Simulation summary

* W₃S₂ (tungsten sulfide) [I4/mmm, tetragonal]: TPSS density of states within about 0.4 eV of the Fermi level 0.731 states/eV per atom
* KLi₆IrO₆ (potassium lithium iridium oxide) [R-3m, rhombohedral]: optB88-vdW density of states within about 0.4 eV of the Fermi level 0.313 states/eV per atom, spin polarisation near the Fermi level -71.57 %, largest spin moment on one atom 1.156 μB
* intermetallic Fe₄CoPd₂Ni [P4/mmm, tetragonal]: N12 density of states within about 0.4 eV of the Fermi level 0.998 states/eV per atom, spin polarisation near the Fermi level -44.21 %, largest spin moment on one atom 2.615 μB
* CoMnVS₄ (cobalt manganese vanadium sulfide) [Cm, monoclinic]: LDA+SOC density of states within about 0.4 eV of the Fermi level 0.615 states/eV per atom, largest spin moment on one atom 1.049 μB, largest orbital moment on one atom, in size 0.009 μB
* intermetallic Pd₁₃Tl₉ [P-3m1, trigonal], neutral native Pd interstitial (Pdᵢ), 44-atom simulation cell: HSE06 density of states within about 0.4 eV of the Fermi level 0.288 states/eV per atom
* ZrTiCSe [P-6m2, hexagonal], neutral native Zr interstitial (Zrᵢ), 32-atom simulation cell: PBEsol density of states within about 0.4 eV of the Fermi level 0.419 states/eV per atom
* Gd4RhIn [F-43m], neutral Gd interstitial, 24-atom cell: r2SCAN density of states within about 0.4 eV of the Fermi level 0.835 states/eV per atom, spin polarisation near the Fermi level 6.25 %, net spin moment of the cell 130.8 μB, largest spin moment on one atom 7.624 μB
* intermetallic TiIrPt₂ [P4/mmm, tetragonal], neutral Ir monovacancy (V_Ir), 32-atom simulation cell: r2SCAN+SOC density of states within about 0.4 eV of the Fermi level 0.471 states/eV per atom
* La₄In₂O (lanthanum indium oxide) [I4/mmm, tetragonal]: r2SCAN density of states within about 0.4 eV of the Fermi level 0.787 states/eV per atom, shear modulus (Hill average) 26.06 GPa, Young's modulus (Hill average) 67.68 GPa, elastic constant C11 108.8 GPa, elastic constant C12 38.30 GPa, elastic constant C13 36.18 GPa
* 4H-silver [P6₃/mmc, hexagonal], Zr substitutional (Zr_Ag) (site 1 of 2), 1 out of 36: r2SCAN density of states within about 0.4 eV of the Fermi level 0.317 states/eV per atom
* Hf4ZnInC2 [P-6m2], neutral Hf vacancy (site 2 of 2), 32-atom cell: BEEF-vdW density of states within about 0.4 eV of the Fermi level 0.468 states/eV per atom
* intermetallic Ta₂PtAl₃ [R-3m, rhombohedral], neutral N interstitial defect (Nᵢ), 24-atom simulation cell: r2SCAN density of states within about 0.4 eV of the Fermi level 0.351 states/eV per atom